First-principles data

With RPBE at r²SCAN's lattice, we obtain for the Si–F complex (Si_C–F_i) in 4H-CSi (4H, q = +1, Cs symmetry) a mean distance from F to 2 Si neighbours (for the defect's F) of 1.680 Å and a bond length Si-F (the shortest at the defect) of 1.668 Å.